First-principles data

| compound | symmetry | system | method | remark | result |
|---|---|---|---|---|---|
| orthorhombic CsNb4Br11 | Pmma | point defect Se(Br), Wyckoff position 4j (0.09, 0.5, 0.22) | r²SCAN+rVV10 with HSE06 band edges | - | emission linewidth at room temperature for hole capture by the -1 charge state 0.29 eV |
| orthorhombic Cu3VTe2Se2 (021) | Cmm2 | outermost layer V, subsurface Se, from the bulk band edges | r2SCAN meta-GGA | - | ionization potential 4.33 eV |
| Zn0.25Fe0.75Cr2O4 | Fd-3m | random alloy | r²SCAN+U | - | ⟨d_NN(Zn–O)⟩ 1.98 Å; ⟨d_NN(Fe–O)⟩ 2.00 Å |
| rhombohedral Bi8Se9 | R-3m | dilute point defect F(Se) | r²SCAN+rVV10 | - | solution enthalpy at the solid solubility limit 1.25 eV; ΔV on adding the solute -12.5 Å³ per solute atom |
| La0.75Y0.25VO4 | I41/amd | statistically disordered mixed crystal | r2SCAN meta-GGA | - | formation enthalpy -3.28 eV/atom |
| orthorhombic tin(II) oxide carbodiimide | Pccn | point defect O(N) | DD-RSH-CAM | - | (1-/1+) CTL above the VBM 1.83 eV; (1-/1+) CTL below the CBM 0.64 eV |
| monoclinic SmCuS2 (001) | P21/c | outermost layer half a plane of S, subsurface Cu | r2SCAN meta-GGA | - | change in distance of the outermost S atoms from the slab midplane on relaxation -0.05 Å |
| 3R-molybdenum diselenide | - | hole self-trapping | r²SCAN+rVV10 | no self-trapped carrier was found | self-trapping energy E_ST 0.00 eV |
| monoclinic Sr2In2O5 (010) | C2/m | outermost layer Sr2In2O5, subsurface Sr2In2O5, from the bulk band edges | HSE06 hybrid DFT | - | ionization potential 5.12 eV |
| hexagonal Sr3SbBO3 | P63/mmc | point defect Sb(O) | HSE06 hybrid DFT | - | (1-/0) CTL above the VBM 1.89 eV; (1-/0) CTL below the CBM 1.03 eV |
| cubic SrTiO3 | Pm-3m | interstitial Sr, in the growth that favours it most | r²SCAN with HSE06 band edges | further charges may be stable; The perfect crystal gains by a distortion that a defect or a carrier set off in another calculation, so it is probably unstable at 0 K, and these numbers are for the undistorted form | formation energy at the VBM for charge state +2 -0.21 eV; formation energy at the VBM for charge state +1 3.12 eV; formation energy at the VBM for charge state 0 6.46 eV |
| GaAl3Sb4 | P-43m | Sb on Al's site | r²SCAN+rVV10 with HSE06 band edges | - | zero-phonon line for electron capture in charge state +2 0.65 eV; Franck–Condon shift for electron capture at charge +2 0.09 eV; luminescence peak if a centre of charge +2 captures an electron radiatively 0.56 eV; spectral width of the emission at room temperature (e⁻ capture, initial q = +2) 0.16 eV |